Simulation summary

When titanium-doped 4H-SiC (P6_3mc) containing 3.0×10²¹ cm⁻³ of substitutional Ti_C (6.25% of that sublattice) (ordered array of neutral impurities on quasi-cubic (k) sites, 4 nearest-neighbor Si, pure host's r2SCAN lattice, local symmetry C1h, spin-orbit coupling neglected) is calculated with r2SCAN (remark: not checked against measurements; the structure may be peculiar to so small a cell), the calculated mean energy of the lowest Ti d level in the gap (above the valence band edge) is 0.860 eV, the calculated bottom of the lowest Ti d level in the gap (above the valence band edge) is 0.44 eV, the calculated top of the lowest Ti d level in the gap (above the valence band edge) is 1.15 eV, the filling of the lowest Ti d level in the gap is 100 % and the share on Ti of the lowest Ti d level in the gap is 36 %.

When 4H-SiC (P63mc) with Ti on 1.56% of the C sites (7.6×10²⁰ cm⁻³) (periodic array of neutral dopants, site beside 4 Si (quasi-cubic), at the undoped r2SCAN lattice, site symmetry m, no spin-orbit coupling) is calculated with TASK on r2SCAN geometries (remark: not checked against measurements), the calculated mean energy of the lowest Ti d level in the gap (above the valence band edge) is 1.14 eV, the calculated bottom of the lowest Ti d level in the gap (above the valence band edge) is 1.00 eV, the calculated top of the lowest Ti d level in the gap (above the valence band edge) is 1.29 eV, the filling of the lowest Ti d level in the gap is 100 % and the share on Ti of the lowest Ti d level in the gap is 45 %.